Calculated properties

With r2SCAN+rVV10 shifted to the HSE06 gap, we obtain for Tl2Bi2USe6 in C2/m a refractive index (589 nm, 37° from c) of 3.19, a refractive index for 589 nm light polarised parallel to the b-axis of 3.37 and a refractive index at 589 nm in a direction 19° from the a axis of 3.46.
Calculations on CaLa2Si2 in P4/mbm with DFT (r2SCAN) yield a real relative permittivity (n² − k²) at 633 nm of 2.2 and an imaginary part of the dielectric function at 633 nm of 21.
Calculations on Pb2AcPaSe6 in R3 with r2SCAN+rVV10 yield a Pa 6d PDOS per atom integrated over occupied states of 2.7, a Pa 5f PDOS per atom integrated over occupied states of 1.7, a VBM-referenced center of mass of the occupied Pa 5f partial DOS of -1.14 eV, a Se 4p PDOS per atom integrated over occupied states of 4.5 and a VBM-referenced center of mass of the occupied Se 4p partial DOS of -1.78 eV.
With DFT (r2SCAN), we obtain for hexagonal Li8SiO6 (octalithium silicate) in P63cm, hexagonal an electric field gradient V_zz at Si of 1.44 ×10²¹ V/m² and an asymmetry parameter of the electric field gradient at Si of 0.00.
Calculations on monoclinic IrSe2 (iridium diselenide) in C2/m, monoclinic with DFT (r2SCAN) yield an unscreened free-carrier plasma energy ħω_p of 1.99 eV, an unscreened plasma energy (minimum over polarisation directions) of 1.30 eV, a first (lowest) plasmon energy of 22.18 eV, an α_s (opaque sample) of 55 %, a daylight transmission at 10 nm thickness of 26 % and a hyperbolic bandwidth of 0.08 eV.
With r2SCAN+U, we obtain for rhombohedral Rb2CrU3O12 in R-3m, rhombohedral a magnetic moment at the Cr site of 1.70 μ_B.
Calculations on monoclinic LiBeF3 (lithium trifluoroberyllate) in C2/c, monoclinic with DFT (r2SCAN) yield an electron mass 5° off the ab-plane normal of 0.69 m_0, an electron effective mass along b of 0.72 m_0 and an effective mass m_n* for electrons 5° away from the a axis of 0.77 m_0.
Calculations on hexagonal ZrFe3Ge2 in P63/mmc, hexagonal with DFT (r2SCAN) yield a Bader volume averaged over Zr sites of 15.1 Å³, a Bader volume averaged over Fe sites of 12.2 Å³ and a Bader volume averaged over Ge sites of 18.0 Å³.
With DFT (r2SCAN), we obtain for orthorhombic CrFeB3 in Cmcm, orthorhombic an unscreened free-carrier plasma energy ħω_p of 2.85 eV, an unscreened plasma energy (minimum over polarisation directions) of 2.25 eV, an α_s (opaque sample) of 45 %, a daylight transmission at 10 nm thickness of 20 %, a hyperbolic bandwidth of 0.00 eV and a mean ε2 over 800–2500 nm (interband only, no Drude term) of 36.
With DFT (r2SCAN), we obtain for orthorhombic La2Ni4In5 in Fmmm, orthorhombic a real relative permittivity (n² − k²) at 633 nm of -1.9 and an imaginary part of the dielectric function at 633 nm of 15.
Calculations on monoclinic Y4In5Ga2 in P2/m, monoclinic with DFT (r2SCAN) yield a spectral reflectance R(λ) at 450 nm of 55 %, a spectral reflectance R(λ) at 550 nm of 52 %, a spectral reflectance R(λ) at 633 nm of 54 % and a spectral reflectance R(λ) at 650 nm of 54 %.
Calculations on monoclinic strontium aluminosilicate in C2/c, monoclinic with hybrid DFT (HSE06) yield a computed smallest valence-to-conduction band separation at the same k-point of 6.56 eV and a computed E_g^SOC of 6.54 eV.
Calculations on tetragonal Y5Bi4As in I4/mmm, tetragonal with r2SCAN+rVV10 yield an electric field gradient V_zz at As of -5.39 ×10²¹ V/m², an asymmetry parameter of the electric field gradient at As of 0.00, an As quadrupolar coupling constant C_Q (absolute value) of 40.6 MHz and a highest-frequency As NQR line of 20.3 MHz.
With DFT (r2SCAN), we obtain for orthorhombic La4PtGa3 in Pmm2, orthorhombic a La 5d PDOS per atom integrated over occupied states of 2.1, a barycentre of the filled part of the La 5d band referenced to the Fermi energy of -1.68 eV, a La 4f PDOS per atom integrated over occupied states of 0.1, a barycentre of the filled part of the La 4f band referenced to the Fermi energy of -1.32 eV, a Pt 5d PDOS per atom integrated over occupied states of 8.9 and a barycentre of the filled part of the Pt 5d band referenced to the Fermi energy of -3.46 eV.
With DFT (r2SCAN), we obtain for trigonal CaLaPt2Ga2 in P-3m1, trigonal an average net Bader charge per Ca atom of 1.41 e, an average net Bader charge per La atom of 1.62 e, an average net Bader charge per Pt atom of -1.58 e and an average net Bader charge per Ga atom of 0.07 e.
Calculations on hexagonal CsY2InSe4 in P-6m2, hexagonal with r2SCAN+rVV10 shifted to the HSE06 gap yield a long-wavelength refractive index of 2.57, an optical permittivity ε_opt of 6.61, a n(589 nm) of 2.82, a long-wavelength refractive-index anisotropy of 0.051, an optical birefringence at 589 nm of 0.088 and a direct-transition absorption onset at α = 1 × 10⁴ cm⁻¹ of 2.64 eV.